Q: What does hybrid DFT (HSE06) give for Al_i (q = 0) in AlGa3Y4 (space group Pmm2) (cell size N_atoms = 32) (remark: doubtful: a label or description may not fit the structure that was computed)?
A: The density of states within about 0.4 eV of the Fermi energy is 0.552 states/eV per atom.

Q: What does DFT (r2SCAN) give for AsCdSbSn (11-20) (space group R3m) (4.4 Å slab)?
A: The calculated band-gap energy is 1.05 eV.